InNi$_{2}$Zn (No. 123) | HSE06 hybrid DFT | polycrystalline transverse sound velocity: 1.972 km/s | Debye temperature from elastic constants: 277.9 K
AlGa$_{3}$GeSb$_{2}$Te (No. 8) | DFT (PBEsol) | polycrystalline transverse sound velocity: 2.419 km/s | Debye temperature from elastic constants: 264.9 K
Cu$_{3}$Li$_{2}$Ni$_{3}$ (No. 69) | DFT (PBEsol) | polycrystalline transverse sound velocity: 2.630 km/s | Debye temperature from elastic constants: 397.0 K
InAl2P2As (I-4m2) | DFT (PBEsol) | polycrystalline transverse sound velocity: 3.234 km/s | Debye temperature from elastic constants: 378.5 K
CoPdNi2 (P4/mmm) | HSE06 hybrid DFT (remark: doubtful: it relaxed to a cell whose proportions differ from the given one's by over 8%) | polycrystalline transverse sound velocity: 2.490 km/s | Debye temperature from elastic constants: 355.0 K
PdPtAgS3 (C2/m) | DFT (PBEsol) | polycrystalline transverse sound velocity: 1.690 km/s | Debye temperature from elastic constants: 216.8 K
La$_{6}$P$_{2}$SSe$_{3}$ (No. 5) | PET-OMAD-S (machine-learned potential) | polycrystalline transverse sound velocity: 2.024 km/s | Debye temperature from elastic constants: 226.6 K
AlF$_{2}$H (No. 15) | PET-OMAD-S (machine-learned potential) | polycrystalline transverse sound velocity: 4.638 km/s | Debye temperature from elastic constants: 686.0 K
BaCu$_{2}$S$_{3}$SeTi (No. 1) | DFT (PBEsol) | polycrystalline transverse sound velocity: 2.172 km/s | Debye temperature from elastic constants: 255.9 K
Au$_{4}$RhRu$_{3}$ (No. 21) | PET-OMat-S (machine-learned potential) | polycrystalline transverse sound velocity: 1.997 km/s | Debye temperature from elastic constants: 267.2 K
Ag$_{2}$GaGeInO$_{6}$ (No. 5) | B3LYP | polycrystalline transverse sound velocity: 2.440 km/s | Debye temperature from elastic constants: 337.4 K
scheelite-type yttrium vanadate | r2SCAN meta-GGA | polycrystalline transverse sound velocity: 3.665 km/s | Debye temperature from elastic constants: 536.2 K